an O vacancy near the interface of amorphous SiO2 on monolayer MoS2, 1.8 Å into the amorphous SiO2 from interface 1 by HSE06+D3(BJ) (remark: one site in one model; one charge is only metastable; includes a wider rearrangement of the stack; this method missed its lab check) → transition level above valence band of monolayer MoS2 (+1/0) -0.38 eV
the reaction Cu(acac)2(g) + 15 H2O2(g) → Cu(s) + 2 CH2CO(g) + 6 CO2(g) + 20 H2O(g), acac: acetylacetonate by r2SCAN+rVV10//rev-vdW-DF2 (remark: this method missed its lab check, putting depositions too far uphill) → electronic reaction energy -45.01 eV, reaction free energy with each gas at 1 bar (200 °C) -53.61 eV, reaction free energy with each gas at 1 bar (300 °C) -55.28 eV, reaction free energy with each gas at 1 bar (400 °C) -56.91 eV
reaction Ru(acac)3* → Ru(CH3C(O)CC(CH3)O)(acac)2* + H* on Al-terminated RuAl(100) precovered with 14.9 Al per nm², 1.61 nm² cell, acac: acetylacetonate by rev-vdW-DF2 (remark: this method missed its lab check on clean surfaces' barriers; the barrier may be far too high, as the path may not begin at the reactant's lowest pose; the layer is metastable; the barrier may be too low, as DFT didn't follow the whole path) → activation barrier from the adsorbed reactant 1.77 eV, energy of the transition state relative to the gas-phase reactant -2.12 eV
a shorted capacitor of polar (Pca21) HfO2 (001) between Cr(110) electrodes, 8 cation planes thick, bcc Cr strained to fit the film, abrupt single-domain model, polarization counted from cubic fluorite, planes counted from the interface that the polarization points away from by r2SCAN+rVV10 (remark: not checked against measurements; the electrode is strained by up to 5.4%) → mean cation Bader charge in cation plane 7 2.65 e, mean cation Bader charge in cation plane 8 2.23 e
(0001)-oriented β-Si₃N₄ with 6.0 NH₂ and 6.0 NH surface species per nm², band of the skeletal bend at CH bonded to two C and Ru (mixed with the antisymmetric Ru-C stretch of CH bonded to two C and Ru; one mode per cell) at the reacting site after the step N-H* + Ru(EtCp)(dmpd) → N-Ru(EtCp)* + Hdmpd (dmpd = 2,4-dimethylpentadienyl), 1.5 nm² cell by r2SCAN+rVV10 (remark: such values missed their lab check in r2SCAN+rVV10; the product may have lower forms) → harmonic wavenumber 577 cm-1, harmonic wavenumber with D in place of H 521 cm-1
O interstitial near the amorphous SiO₂/amorphous InGaZnO₄ interface, 4.7 Å into the amorphous InGaZnO4 from interface 1, bonded to 1 In + 1 O + 1 Zn at charge +2, bonded to 1 Ga + 1 In + 1 Zn at charge -2 by DFT-HSE06 (remark: one site in one model; the glass itself may hold the carrier; not converged with the cell's size; this method missed its lab check) → transition level above valence band of amorphous InGaZnO4 (0/-2) 1.94 eV, transition level below conduction band of amorphous InGaZnO4 (0/-2) 0.68 eV, transition level above valence band of amorphous SiO2 (0/-2) 2.30 eV, transition level below conduction band of amorphous SiO2 (0/-2) 5.17 eV
a-InGaO (In:Ga = 1:1), Ga atom (bonded to 6 O; to 5 O without the defect; 3.49 Å from the defect) at interstitial H (charge -1; as a hydroxyl; nearest metals Ga at 2.4 Å, In at 2.7 Å, In at 2.8 Å, Ga at 3.0 Å and Ga at 3.1 Å) by LAK on r2SCAN geometries (remark: such values missed their lab check; a learned potential made the glass; it may ionize in a larger cell; metals trap two of the electrons, and in HSE06 such forms are almost never as stable as charge +1) → quadrupole coupling C_Q of ⁷¹Ga -23.6 MHz
amorphous ZnSnO3, reaction Zn-O + H2 → Zn-H + H-O of one molecule with one Zn-O bond, at one 2.07 Å bond picked for a low transition state, with the attacked Zn bonded to 4 O, and the leaving O to 3 Zn and 1 Sn at angles of 97°, 111° and 125° to the bond, in the product by r2SCAN+rVV10 (remark: a learned potential made the glass; reducing the cations instead may be far more favourable) → distance from the attacked Zn to the leaving O 3.14 Å, distance from the attacked Zn to the molecule's attacking H 1.68 Å, distance from the molecule's attacking H to the transferred H 1.35 Å, distance from the leaving O to the transferred H 1.01 Å
Mo(110), with half a layer of O in threefold hollows (2×1), C atom (in C8H21N2Si; bonded to 3 H and C; one of 4 alike) of reacted SiH2(NEt2)2 (split into C8H21N2Si (on O) and H (on Mo)), coverage 0.55 per nm² by r2SCAN ΔSCF on r2SCAN+rVV10 geometries (remark: its lab check passed, but had no case like this; other products may be lower; the hole is probably overscreened in this small cell) → core-level C 1s binding energy (from the Fermi level, calibrated to one measured line) 285.00 eV
a-InGaO (In:Ga = 1:5), O atom (bonded to 1 In and 2 Ga; 3.02 Å from the defect) at interstitial H (charge -1; as H on metal; nearest metals Ga at 1.5 Å, Ga at 2.7 Å, Ga at 2.8 Å, Ga at 2.9 Å and Ga at 3.1 Å) by LAK on r2SCAN geometries (remark: such values missed their lab check; a learned potential made the glass; usually not the lowest form at this charge) → quadrupole coupling C_Q of ¹⁷O 5.81 MHz
N_1 on monolayer MoTe₂ by r2SCAN+rVV10 (remark: not checked against measurements; one such structure, met by chance) → adsorption energy from the free atom, once it has entered or rearranged the surface -2.887 eV
a-InGaZnO₄ surface at a coverage of 6.9 OH/nm², band of the bend of OH bonded to Ga and In (the higher in wavenumber of 2 such; one mode per cell) at the reacting site before the step O-SiH3* + H2O → O-SiH2(OH)* + H2 (earlier: SiH3(NiPr2) binds at O-H and loses NiPr2 as HNiPr2), 1.2 nm² cell by DFT-PBEsol (remark: not checked against measurements; one small patch, and a learned potential made the glass; rough, from few k-points) → infrared intensity (per cell, summed over both in-plane directions) 100 km/mol
amorphous oxide with a metal composition of In:Ga:Zn = 5:1:3, In atom (bonded to 6 O; 3.01 Å from the defect) at an O vacancy with one H 3.7 Å away (charge +1; as H on metal; the missing O was bonded to 3 In and 1 Zn; the metals nearest to the vacant site are Zn at 1.6 Å, In at 2.1 Å, In at 2.6 Å, Zn at 3.0 Å and In at 3.0 Å) by DFT-r2SCAN (remark: such values missed their lab check, which had only other elements; a learned potential made the glass) → quadrupole coupling C_Q of ¹¹⁵In 189 MHz, field-gradient asymmetry η 0.81
reaction Hf(CH3O)(MeCp)(CH3)* → Hf(MeCp)(CH3)* + CH3O* on Si-terminated HfSi(210) (axes b < c < a) by rev-vdW-DF2 → Hf-O distance in the transition state (breaking bond) 3.09 Å, magnitude of the transition state's imaginary frequency (rigid slab) 93 cm-1, net Bader charge on the adsorbate in the transition state -0.35 e, zero-point correction to the forward barrier -0.04 eV
H interstitial near the amorphous ZrO₂/amorphous Al₂O₃ interface, 1.6 Å into the amorphous ZrO2 from interface 2, bonded to 1 O at charge +1, bonded to 2 Zr at charge -1 by DFT-HSE06 (remark: one site in one model; a metastable level; the H stays a proton, with its electrons on the stack's own atoms; its depth differs with its charge; this method missed its lab check; includes rebonding) → vertical level above valence band of amorphous ZrO2 (charge 0 to +1) 3.29 eV, relaxation energy after the vertical transition (charge 0 to +1) 1.55 eV, mass-weighted displacement ΔQ between the charge states (+1/0) 8.2 amu^½ Å
ordered Hf₀.₅Zr₀.₅O₂ (space group Pc), pair made of an O vacancy defect and an O vacancy defect (Vac_{O}–Vac_{O}), on the O site with 2 Hf + 2 Zr neighbours at a mean 2.19 Å and the O site with 2 Hf + 2 Zr neighbours at a mean 2.19 Å, net spin 1 μB at charge -1 and 0 μB at charge -2, in a metastable form at charge -2 by DFT-r2SCAN (remark: one charge is never the lowest (negative U); such barriers missed their lab check, and real ones can be far lower) → classical capture barrier from the configuration-coordinate curves (electron capture at charge -1) 0.08 eV, Marcus capture barrier (electron capture at charge -1) 0.08 eV
h-boron nitride (space group P6₃/mmc), pair made of a C atom occupying a N lattice site and a C atom occupying a N lattice site (C_{N}–C_{N}), at the measured lattice, charge +1, spin 1/2, about C2v symmetry by DFT-HSE06 → net spin on all the B atoms 0.14 electrons, net spin on all the C atoms 0.55 electrons, net spin on all the N atoms 0.32 electrons
Nb₃B₄ (space group Immm) by RPBE + Boltzmann transport (remark: the same calculation in r2SCAN missed its lab check) → electron mean free path at 295 K, as ρλ over the phonon-limited resistivity (along a) 10.6 nm, electron mean free path at 295 K, as ρλ over the phonon-limited resistivity (along b) 10.0 nm, electron mean free path at 295 K, as ρλ over the phonon-limited resistivity (along c) 10.6 nm, current-weighted electron mean free path at 295 K (along a) 11.3 nm, current-weighted electron mean free path at 295 K (along b) 10.9 nm, current-weighted electron mean free path at 295 K (along c) 11.2 nm
amorphous SiO2 with 4.1 OH per nm², band of the twist of CH2 bonded to C and Si (mixed with the rock of CH3 bonded to C; one mode per cell) at the reacting site before the step O-H* + O-Si(nPr)Cl2* → (O)2Si(nPr)Cl* + HCl (earlier: Si(nPr)Cl3 binds at O-H and loses Cl as HCl), 1.5 nm² cell by r2SCAN+rVV10 (remark: not checked against measurements; one small patch, and a learned potential made the glass) → infrared intensity (per cell, field normal to the surface) 0.5 km/mol
bilayer of GaSe-type GaInSe2 (Se-In-Ga-Se from the bottom) on SnSe2 in AbC CaaC stacking, sites lettered from the bottom, anions in capitals, strained to a common lattice by HSE06-D3(BJ) on r2SCAN+rVV10 geometries (remark: not checked against measurements; sensitive to the layer spacing, which this method didn't relax) → energy relative to AbC AbbA stacking 128.44 meV per unit cell
(100)-oriented Si₀.₅Ge₀.₅ with a 2×1 surface whose dimer atoms each carry one H, etch step (*Ge)2(*SiH)Ge• + CF4(g) → (*Ge)2(*SiH)GeF + CF3(g) (the dangling bond taking F from CF4), 1.22 nm² cell by r2SCAN+rVV10 (remark: its k-points omit Γ, so the gap may be too wide; one random arrangement of the alloy) → lowest unoccupied level of the slab (after the step, with any gaseous product gone, relative to vacuum) -3.73 eV
In(CH₃)₃ + SnCl₄ → In(CH₃)₂Cl + Sn(CH₃)Cl₃ (gas-phase ligand exchange) by ωB97M-V//ωB97X-D3(BJ) (remark: not checked against measurements) → activation enthalpy at 298 K (from separated reactants, singlet path) 5.9 kJ/mol
amorphous In-Zn oxide (In:Zn = 5:1), Zn atom (bonded to 4 O; 2.39 Å from the defect) (the higher in coupling of 2 such) at interstitial H (charge -1; as a hydroxyl; nearest metals Zn at 2.4 Å, Zn at 2.4 Å, Zn at 2.5 Å, In at 2.5 Å and In at 3.1 Å) by LAK on r2SCAN geometries (remark: such values missed their lab check; a learned potential made the glass; metals trap two of the electrons, and in HSE06 such forms are almost never as stable as charge +1; includes a lasting rearrangement of the glass) → quadrupole coupling C_Q of ⁶⁷Zn 35.6 MHz
the reactant complex of the gas-phase ligand exchange HfI4 + Ga(CH3)3 → Hf(CH3)I3 + Ga(CH3)2I, singlet by r2SCAN-D4//ωB97X-D3(BJ) (remark: not checked against measurements) → enthalpy at 298 K relative to the separated reactants -30.5 kJ/mol